Simulation summary

Calculations on Sr$_{2}$ZnAsP (Cmc2$_{1}$, No. 36) with r²SCAN+rVV10 yield an average self-force constant of Sr of 85 N/m, an average self-force constant of Zn of 71 N/m, an average self-force constant of As of 108 N/m and an average self-force constant of P of 96 N/m.

With r2SCAN, we obtain for the Li 1s core level of LiNbO2 (P63/mmc) (reference: lithium, in space group 229) a core-level binding energy referenced to the VBM of 55.61 eV, a core-electron binding energy shift (ΔCEBE) of 0.91 eV, an initial-state CLS of -1.05 eV and a final-state relaxation component of ΔBE of 1.96 eV.

With PBEsol + SOC, we obtain for Pt$_{2}$In$_{3}$ (P$\bar{3}$m1, No. 164) an electrical resistivity along the a axis at 300 K of 8.8 μΩ·cm and a c-axis resistivity at 300 K of 18 μΩ·cm.

Calculations on SrMg2F6 (P-31m) (at 600 K) with r2SCAN yield a 50% thermal conductivity accumulation frequency at 100 nm grain size of 75 cm-1 and a 90% thermal conductivity accumulation frequency at 100 nm grain size of 245 cm-1.